First-principles data

- hexagonal Ti (space group P63/mmc), Ni_i: PBEsol on r²SCAN geometries (remark: not checked against measurements) solution energy (against bulk Ni) 1.12 eV
- a-InGaZnO (In:Ga:Zn = 2:1:3), Ga atom (bonded to 4 O at 1.83 to 1.87 Å) (the higher in coupling of 2 such), quenched, defect-free, sample ID 4: LAK on r²SCAN geometries (remark: such values missed their lab check; a learned potential made the glass) quadrupole coupling C_Q of ⁷¹Ga 14.5 MHz
- gaseous WCl5(NiPr2), name: pentachloro(diisopropylamido)tungsten: ωB97X-D3(BJ) Hirshfeld charge on the W atom 0.58 e, least positive Hirshfeld charge on one Cl atom -0.20 e, most positive Hirshfeld charge on one Cl atom -0.11 e, Hirshfeld charge on the diisopropylamido ligand 0.11 e
- hexagonal La2O3, N_O, total spin moment of 1 μB in the +4 charge state and 2 μB in the +3 charge state, with a metastable structure in the +4 charge state: HISS (remark: may be a broken-symmetry spin state; one charge is never the lowest (negative U); the host also self-traps holes; such barriers missed their lab check, and real ones can be far lower) classical capture barrier from the configuration-coordinate curves (hole capture at charge +3) 0.04 eV, Marcus capture barrier (hole capture at charge +3) 0.04 eV